{"compound": "aqueous conversion of [Sr(HPO4)(H2O)7] (square antiprismatic, singlet, ligand bound by 1 phosphoryl O, protonated at phosphoryl O) to [Sr(HPO4)(H2O)6] (dodecahedral, singlet, ligand bound by 2 phosphoryl O, protonated at phosphoryl O)", "system": "balanced by liquid water; ligand, in any protonation state: phosphate", "method": "ωB97M-V/SMD//B3LYP-D4 with no outer waters", "remark": "not checked against measurements", "standard Gibbs energy difference (products − reactants) at 25 °C [kJ/mol]": 3.3}
{"compound": "an extra Cu atom in amorphous Nb2O5", "system": "Fermi level at mid-gap", "method": "r²SCAN", "remark": "not checked against measurements; a learned potential made the glass", "thermodynamically stable charge state [e]": 2}
{"compound": "Al(N(CH3)2) adsorbed on Al-terminated γ-TiAl(110)", "method": "RPBE//rev-vdW-DF2", "remark": "the same calculation in rev-vdW-DF2 missed its lab check", "ΔE_form (ref. Al(s), CH4(g), NH3(g), H2(g)) [eV]": 1.73}
{"compound": "gaseous GeH3(vinyl)", "system": "name: vinylgermane", "method": "ωB97X-D3(BJ)", "Hirshfeld charge on Ge [e]": 0.29, "Hirshfeld charge q per single-atom H ligand on the central Ge [e]": -0.06, "Hirshfeld (stockholder) charge on the ethenyl ligand [e]": -0.11}